Computed values

At the SCAN+rVV10 level, Pd$_2$AgSn [P4/mmm, tetragonal] shows a DOS near E$_F$ (about ±0.2 eV) of 0.582 states/eV per atom. According to optPBE-vdW, CdI2-type ZrTe$_2$ ([11$\bar{2}$0], [1$\bar{1}$00] shear strain component = +1.2%) has a DOS near E$_F$ (about ±0.2 eV) of 0.305 states/eV per atom, a mean Fermi velocity ⟨v$_F$⟩ of 4.035 10⁵ m/s, an E$_{strained}$ − E$_{unstrained}$ of 0.413 meV per atom and a τ of 0.334 GPa. According to LDA, CoAgSn$_2$ [P$\bar{3}$m1, trigonal] (lattice parameters set to CoCuSn$_2$ values) has a DOS near E$_F$ (about ±0.2 eV) of 0.556 states/eV per atom and a mean Fermi velocity ⟨v$_F$⟩ of 6.250 10⁵ m/s. At the HISS+SOC level, AgAuNiBi [P3m1, trigonal] shows a DOS near E$_F$ (about ±0.2 eV) of 0.318 states/eV per atom and a mean Fermi velocity ⟨v$_F$⟩ of 7.736 10⁵ m/s. According to LDA, SrAgCl6 [R-3m] (remark: doubtful: it relaxed to a cell whose proportions differ from the given one's by over 8%) has a DOS near E$_F$ (about ±0.2 eV) of 0.357 states/eV per atom. According to r2SCAN, NbAu$_2$ [P6/mmm, hexagonal] ((0001) biaxial strain, ε = +2%) has a DOS near E$_F$ (about ±0.2 eV) of 0.299 states/eV per atom, an E$_{strained}$ − E$_{unstrained}$ of 17.18 meV per atom and a mean biaxial stress (tension positive) of 7.830 GPa. At the LDA level, MnFe$_6$ [C2/m, monoclinic] (remark: not the ground state) shows a DOS near E$_F$ (about ±0.2 eV) of 1.671 states/eV per atom and a largest single-site spin moment (m$_{max}$) of 0.000 μ_B. According to r2SCAN, CaFeSi$_2$ [Cmcm, orthorhombic] (pressurized to 10 GPa) has a DOS near E$_F$ (about ±0.2 eV) of 0.555 states/eV per atom and a largest single-site spin moment (m$_{max}$) of 1.525 μ_B. At the HSE06 level, Hf$_2$TlC MAX phase (+3% uniaxial deformation along [0001]) shows a DOS near E$_F$ (about ±0.2 eV) of 0.167 states/eV per atom. At the r2SCAN level, Pt$_3$Ni$_3$Cd$_2$ [Pmmm, orthorhombic] shows a DOS near E$_F$ (about ±0.2 eV) of 0.643 states/eV per atom, a spin polarisation near the Fermi level of -47.40 %, a modulus of rigidity (Hill average) of 63.09 GPa, a Hill-averaged Young's modulus of 169.6 GPa, a largest single-site spin moment (m$_{max}$) of 0.779 μ_B and a Hill-averaged Poisson ratio of 0.344. At the PBEsol level, Al$_4$Pb [P$\bar{3}$m1, trigonal] shows a DOS near E$_F$ (about ±0.2 eV) of 0.447 states/eV per atom. According to SCAN, Al$_3$O [P6$_3$22, hexagonal] (lattice parameters set to Sc$_3$O values) has a DOS near E$_F$ (about ±0.2 eV) of 0.341 states/eV per atom. According to rMS-RPBEl, La$_2$V$_2$C$_3$ [C2/m, monoclinic] has a DOS near E$_F$ (about ±0.2 eV) of 0.607 states/eV per atom. According to PBEsol, fluorite-type PtAl$_2$ [Fm$\bar{3}$m, cubic] (+2% uniaxial deformation along [111]) has a DOS near E$_F$ (about ±0.2 eV) of 0.395 states/eV per atom, a mean Fermi velocity ⟨v$_F$⟩ of 9.858 10⁵ m/s, an E$_{strained}$ − E$_{unstrained}$ of 3.230 meV per atom and a uniaxial stress (tension positive) of 2.794 GPa. According to PBEsol, NbRu$_3$ [I4/mmm, tetragonal] has a DOS near E$_F$ (about ±0.2 eV) of 1.051 states/eV per atom and a mean Fermi velocity ⟨v$_F$⟩ of 4.441 10⁵ m/s. At the PBEsol level, Mg$_3$Y$_3$PtCuAl [P$\bar{6}$, hexagonal] (remark: doubtful) shows a DOS near E$_F$ (about ±0.2 eV) of 0.822 states/eV per atom. According to PBEsol, Ru$_2$Nb$_2$C$_3$ [C2/m, monoclinic] has a DOS near E$_F$ (about ±0.2 eV) of 0.368 states/eV per atom. At the PBEsol level, Hf3Fe [Cmcm] shows a DOS near E$_F$ (about ±0.2 eV) of 1.088 states/eV per atom. At the BEEF-vdW level, BaIr$_2$In$_5$ [Immm, orthorhombic] shows a DOS near E$_F$ (about ±0.2 eV) of 0.511 states/eV per atom. At the WC level, TiGe$_2$ [I4/mmm, tetragonal] shows a DOS near E$_F$ (about ±0.2 eV) of 0.920 states/eV per atom and a mean Fermi velocity ⟨v$_F$⟩ of 4.245 10⁵ m/s. According to PBEsol, BaZnPb6 [P4/mmm] has a DOS near E$_F$ (about ±0.2 eV) of 0.407 states/eV per atom, a modulus of rigidity (Hill average) of 5.52 GPa, a Hill-averaged Young's modulus of 15.83 GPa, a C$_{11}$ of 43.99 GPa, a C$_{12}$ of 37.62 GPa and a C$_{13}$ of 32.15 GPa. According to WC, W$_2$S$_3$ [P2$_1$/m, monoclinic] has a DOS near E$_F$ (about ±0.2 eV) of 0.365 states/eV per atom. At the PBEsol level, ThPb [R$\bar{3}$m, rhombohedral] (remark: doubtful) shows a DOS near E$_F$ (about ±0.2 eV) of 0.819 states/eV per atom and a mean Fermi velocity ⟨v$_F$⟩ of 5.023 10⁵ m/s. At the rev-vdW-DF2 level, MoSeTe [C2/m, monoclinic] shows a DOS near E$_F$ (about ±0.2 eV) of 0.327 states/eV per atom and a total-energy difference E − E_P1 of -59.26 meV per atom. According to LDA, Zr$_5$Cd$_2$C$_3$ [R$\bar{3}$m, rhombohedral] has a DOS near E$_F$ (about ±0.2 eV) of 0.474 states/eV per atom. At the vdW-DF level, TiCo [Pm$\bar{3}$m, cubic] (-2.4% uniaxial deformation along [111]) shows a DOS near E$_F$ (about ±0.2 eV) of 1.141 states/eV per atom, a mean Fermi velocity ⟨v$_F$⟩ of 3.033 10⁵ m/s, a spin polarisation near the Fermi level of 18.64 %, an E$_{strained}$ − E$_{unstrained}$ of 4.427 meV per atom and a uniaxial stress (tension positive) of -4.208 GPa. At the PBEsol level, Cr$_3$Au$_5$ [Cmmm, orthorhombic] (remark: not the ground state) shows a DOS near E$_F$ (about ±0.2 eV) of 0.799 states/eV per atom, a spin polarisation near the Fermi level of 45.22 % and a largest single-site spin moment (m$_{max}$) of 3.680 μ_B. According to vdW-DF, IrCuC$_4$ [Cmmm, orthorhombic] (lattice parameters set to IrCuO$_4$ values) has a DOS near E$_F$ (about ±0.2 eV) of 0.452 states/eV per atom. At the r2SCAN+rVV10 level, Al$_4$N$_3$P [R3m, rhombohedral] shows a DOS near E$_F$ (about ±0.2 eV) of 0.090 states/eV per atom. According to PBEsol, ordered Hf$_{0.2}$Zr$_{0.8}$N [I4/mmm, tetragonal] ((001) biaxial strain, ε = -2.4%) has a DOS near E$_F$ (about ±0.2 eV) of 0.302 states/eV per atom, an E$_{strained}$ − E$_{unstrained}$ of 30.66 meV per atom and a mean biaxial stress (tension positive) of -18.69 GPa. According to r2SCAN, Fe$_5$RhPt$_2$ [P3m1, trigonal] has a DOS near E$_F$ (about ±0.2 eV) of 0.956 states/eV per atom, a spin polarisation near the Fermi level of -62.64 % and a largest single-site spin moment (m$_{max}$) of 3.088 μ_B. At the optB88-vdW level, Hf$_3$Ta$_3$Si$_4$ [Amm2, orthorhombic] (lattice parameters set to Ti$_3$Ta$_3$Si$_4$ values) shows a DOS near E$_F$ (about ±0.2 eV) of 0.295 states/eV per atom.